Computed values

PBE run on orthorhombic lead niobium titanium oxide Pb₂NbTiO₆ in Pmm2, no. 25 finished: electronic density of states near the Fermi level (within about 0.2 eV) = 0.263 states/eV per atom